DFT results

According to optB88-vdW, trigonal ordered W₀.₅Mo₀.₅S₁.₅Te₀.₅ [P3m1] (-0.8% biaxial strain in the (0001) plane) has a calculated band-gap energy of 0.2 eV.

At the PET-OMat-S (machine-learned potential) level, Y2Pd2BiSb [R3m] shows a heat of formation of -1.0 eV/atom.

At the DFT-LDA level, hexagonal InNi₂ (at 6 GPa) (remark: doubtful: the average over energy may be far from the value at the Fermi level itself, and can even change the other way) shows a density of states N(E) averaged over approximately EF ± 0.2 eV of 0.657 states/eV per atom.

At the PET-MAD-S 1.6 (machine-learned potential) level, tetragonal ordered W₀.₅Mo₀.₅Se₃ [P4mm] (remark: doubtful: it relaxed to a cell whose proportions differ from the given one's by over 8%; without LO-TO splitting) shows a highest optical phonon frequency at Γ of 352 cm-1.

At the DFT (r2SCAN) level, monoclinic ordered PdNi₃Ge₃.₅Si₀.₅ [Pm] shows a unit-cell edge length a of 5.438 Å, a cell parameter along the b axis of 3.449 Å, a c-axis length of 11.80 Å, a D_calc of 8.263 g/cm^3, a nearest-neighbor distance averaged over all atoms of 2.351 Å and a lattice angle β of the conventional cell of 90.27 deg.

At the PBE+SOC level, trigonal HfSiC₂ [P3m1] (-1.5% biaxial strain in the (11-20) plane) (remark: doubtful) shows a harmonic mean of the directional hole effective masses of 0.860 mₑ.

According to PBE+D3(BJ), tetragonal SnZnO₂ [P4mm] (remark: doubtful) has a me* of 0.32 mₑ.

At the DFT (r2SCAN) level, orthorhombic ordered PbZr₀.₅Hf₀.₅O₃ [Pmm2] shows a volume per atom of 14 Å³/atom.